AlN in F-43m by HSE06@PBE => calculated energy gap 4.62 eV; vs measured: band gap 5.34 eV (zincblende)
MgZnS2 in Cm by HSE06@PBE => calculated direct gap E_g,dir 3.947 eV